Y$_3$Ag$_4$Sn$_2$Si$_2$ [Immm] was studied in r2SCAN meta-GGA, where its ⟨V$_{Bader}$⟩(Y) equals 16.7 Å3, its ⟨V$_{Bader}$⟩(Ag) equals 21.6 Å3, its ⟨V$_{Bader}$⟩(Sn) equals 24.9 Å3 and its ⟨V$_{Bader}$⟩(Si) equals 23.8 Å3. Within r²SCAN+rVV10, C$_{10}$H$_{10}$Cl$_2$CuN$_2$ [P2$_1$/c] is found to have a ⟨V$_{Bader}$⟩(N) of 12.1 Å3, a ⟨V$_{Bader}$⟩(H) of 6.1 Å3, a ⟨V$_{Bader}$⟩(Cu) of 10.7 Å3, a ⟨V$_{Bader}$⟩(C) of 11.0 Å3 and a ⟨V$_{Bader}$⟩(Cl) of 29.6 Å3. Within r2SCAN meta-GGA, IrPd$_3$B$_2$ [Pm] is found to have a ⟨V$_{Bader}$⟩(Ir) of 17.5 Å3, a ⟨V$_{Bader}$⟩(Pd) of 15.3 Å3 and a ⟨V$_{Bader}$⟩(B) of 6.2 Å3. Ba$_3$Si$_4$As$_6$ [P2$_1$/m] was studied in r²SCAN+rVV10, where its ⟨V$_{Bader}$⟩(Ba) equals 27.4 Å3, its ⟨V$_{Bader}$⟩(Si) equals 15.4 Å3 and its ⟨V$_{Bader}$⟩(As) equals 32.6 Å3. Within r2SCAN meta-GGA, Ca$_2$Ni$_4$RhGe$_3$ [P$\bar{4}$m2] is found to have a ⟨V$_{Bader}$⟩(Ca) of 12.8 Å3, a ⟨V$_{Bader}$⟩(Ni) of 14.8 Å3, a ⟨V$_{Bader}$⟩(Rh) of 19.2 Å3 and a ⟨V$_{Bader}$⟩(Ge) of 18.5 Å3. Within r2SCAN meta-GGA, Hf$_3$Zr$_3$CrBi$_2$ [P$\bar{6}$2m] is found to have a ⟨V$_{Bader}$⟩(Hf) of 19.5 Å3, a ⟨V$_{Bader}$⟩(Zr) of 18.5 Å3, a ⟨V$_{Bader}$⟩(Cr) of 22.4 Å3 and a ⟨V$_{Bader}$⟩(Bi) of 32.6 Å3. Ba2SiTe2Se2 [P21/m] was studied in r²SCAN+rVV10, where its ⟨V$_{Bader}$⟩(Ba) equals 28.0 Å3, its ⟨V$_{Bader}$⟩(Si) equals 11.4 Å3, its ⟨V$_{Bader}$⟩(Te) equals 47.7 Å3 and its ⟨V$_{Bader}$⟩(Se) equals 35.0 Å3. MgCoAs$_2$O$_7$ [P2$_1$/c] was studied in r²SCAN+U, where its ⟨V$_{Bader}$⟩(Mg) equals 4.9 Å3, its ⟨V$_{Bader}$⟩(Co) equals 10.6 Å3, its ⟨V$_{Bader}$⟩(As) equals 7.4 Å3 and its ⟨V$_{Bader}$⟩(O) equals 14.8 Å3. Within r2SCAN meta-GGA, Ca$_2$Cu$_4$GeSb$_3$ [P$\bar{4}$m2] is found to have a ⟨V$_{Bader}$⟩(Ca) of 14.6 Å3, a ⟨V$_{Bader}$⟩(Cu) of 16.3 Å3, a ⟨V$_{Bader}$⟩(Ge) of 22.0 Å3 and a ⟨V$_{Bader}$⟩(Sb) of 28.9 Å3. Ba$_2$VO(PO$_4$)$_2$ [C2/c] was studied in r²SCAN+U, where its ⟨V$_{Bader}$⟩(Ba) equals 24.7 Å3, its ⟨V$_{Bader}$⟩(V) equals 7.8 Å3, its ⟨V$_{Bader}$⟩(P) equals 2.8 Å3 and its ⟨V$_{Bader}$⟩(O) equals 16.4 Å3. FrZnBr$_3$ [C2/m] was studied in r²SCAN+rVV10, where its ⟨V$_{Bader}$⟩(Fr) equals 43.1 Å3, its ⟨V$_{Bader}$⟩(Zn) equals 13.7 Å3 and its ⟨V$_{Bader}$⟩(Br) equals 40.0 Å3. Within r²SCAN+U, Bi$_2$NiGaO$_6$ [R3] is found to have a ⟨V$_{Bader}$⟩(Bi) of 16.8 Å3, a ⟨V$_{Bader}$⟩(Ni) of 8.8 Å3, a ⟨V$_{Bader}$⟩(Ga) of 7.1 Å3 and a ⟨V$_{Bader}$⟩(O) of 12.1 Å3. Within r2SCAN meta-GGA, CaMn$_3$N$_3$ [P2$_1$/m] is found to have a ⟨V$_{Bader}$⟩(Ca) of 11.1 Å3, a ⟨V$_{Bader}$⟩(Mn) of 11.0 Å3 and a ⟨V$_{Bader}$⟩(N) of 12.3 Å3. Within r²SCAN+rVV10, CeAcUS$_6$ [P$\bar{3}$1c] is found to have a ⟨V$_{Bader}$⟩(Ce) of 18.5 Å3, a ⟨V$_{Bader}$⟩(Ac) of 26.2 Å3, a ⟨V$_{Bader}$⟩(U) of 18.3 Å3 and a ⟨V$_{Bader}$⟩(S) of 32.4 Å3. Within r2SCAN meta-GGA, silver antimony selenide [R$\bar{3}$m] is found to have a ⟨V$_{Bader}$⟩(Ag) of 19.6 Å3, a ⟨V$_{Bader}$⟩(Sb) of 22.4 Å3 and a ⟨V$_{Bader}$⟩(Se) of 26.7 Å3. Within r2SCAN meta-GGA, LiSrGaN2 [C2/m] is found to have a ⟨V$_{Bader}$⟩(Li) of 3.0 Å3, a ⟨V$_{Bader}$⟩(Sr) of 17.0 Å3, a ⟨V$_{Bader}$⟩(Ga) of 10.2 Å3 and a ⟨V$_{Bader}$⟩(N) of 17.3 Å3. Within r2SCAN meta-GGA, ZrPd3Si3 [Cmcm] is found to have a ⟨V$_{Bader}$⟩(Zr) of 13.9 Å3, a ⟨V$_{Bader}$⟩(Pd) of 16.6 Å3 and a ⟨V$_{Bader}$⟩(Si) of 13.9 Å3. Within r²SCAN+rVV10, RbLaSe$_2$ [P6$_3$/mmc] is found to have a ⟨V$_{Bader}$⟩(Rb) of 29.1 Å3, a ⟨V$_{Bader}$⟩(La) of 22.5 Å3 and a ⟨V$_{Bader}$⟩(Se) of 41.0 Å3. Sc$_2$HfVO$_6$ [R3] was studied in r²SCAN+U, where its ⟨V$_{Bader}$⟩(Sc) equals 8.6 Å3, its ⟨V$_{Bader}$⟩(Hf) equals 10.1 Å3, its ⟨V$_{Bader}$⟩(V) equals 10.2 Å3 and its ⟨V$_{Bader}$⟩(O) equals 13.4 Å3. MgTi [Pmmn] was studied in r2SCAN meta-GGA, where its ⟨V$_{Bader}$⟩(Mg) equals 11.8 Å3 and its ⟨V$_{Bader}$⟩(Ti) equals 25.1 Å3. TlSnVI₆ [P312] was studied in r²SCAN+U+rVV10, where its ⟨V$_{Bader}$⟩(Tl) equals 32.8 Å3, its ⟨V$_{Bader}$⟩(Sn) equals 21.8 Å3, its ⟨V$_{Bader}$⟩(V) equals 13.0 Å3 and its ⟨V$_{Bader}$⟩(I) equals 48.2 Å3. BiPtSbO6 [P-31c] was studied in r2SCAN meta-GGA, where its ⟨V$_{Bader}$⟩(Bi) equals 17.9 Å3, its ⟨V$_{Bader}$⟩(Pt) equals 12.6 Å3, its ⟨V$_{Bader}$⟩(Sb) equals 9.2 Å3 and its ⟨V$_{Bader}$⟩(O) equals 13.4 Å3. Co2Pd2AsP [P4mm] was studied in r2SCAN meta-GGA, where its ⟨V$_{Bader}$⟩(Co) equals 10.0 Å3, its ⟨V$_{Bader}$⟩(Pd) equals 15.5 Å3, its ⟨V$_{Bader}$⟩(As) equals 14.6 Å3 and its ⟨V$_{Bader}$⟩(P) equals 12.7 Å3. GaCmO$_3$ [Pnma] was studied in r2SCAN meta-GGA, where its ⟨V$_{Bader}$⟩(Ga) equals 6.8 Å3, its average QTAIM atomic volume of Cm equals 16.1 Å3 and its ⟨V$_{Bader}$⟩(O) equals 11.6 Å3.